DFT results

compound, system, method, remark, result
CH₂NH₂(a) → CH₂NH(a) + H(a) on the Al-terminated (100) face of RuAl, -, optB88-vdW//rev-vdW-DF2, not checked against measurements, reaction energy (each species adsorbed separately) 0.21 eV
gas-phase dissociative electron attachment e⁻ + Ag(MeCp) → Ag + MeCp⁻, -, PBE0-D3(BJ)//ωB97X-D3(BJ), not checked against measurements, thermochemical threshold energy at 0 K -0.21 eV
vacuum-separated Hf₀.₅Zr₀.₅O₂ (1̄11) slab containing 5 cation layers and constructed from the monoclinic structure (space group P21/c), "Hf and Zr in alternate planes, with 1 × (O added as a peroxide) on each face per 44 Å² cell", r2SCAN on r2SCAN+rVV10 geometries, not checked against measurements, "surface energy (mean of both faces, relative to the crystal and free O2 at 0 K) 1.29 J/m2; energy relative to the bulk monoclinic (P21/c) phase and free O2 at 0 K 354.6 meV per cation; energy change from the bare film (per O added as a peroxide, taking up O2, negative if favorable) 0.263 eV; magnitude of the difference between its faces' vacuum levels 0.03 eV"
Mo (bcc)–PtAl (B20) heterojunction with (110)/(001) interface planes, "listed from the bottom up, matched at 20:6 surface cells, strained by up to 1%, each crystal's close-packed rows turned from the last one's by 6°", DFT-PBEsol, the same calculation in r2SCAN missed its lab check; an idealized interface, work of adhesion (between the lower Mo and the upper PtAl) 3.23 J/m²